Computed values

r2SCAN predicts that Cs2HgTe in Fm-3m, #225 has a formation energy per atom of -0.93 eV atom⁻¹.
optB88-vdW gives LaIrIn2 in Cmcm, #63 a formation energy per atom of -0.55 eV atom⁻¹.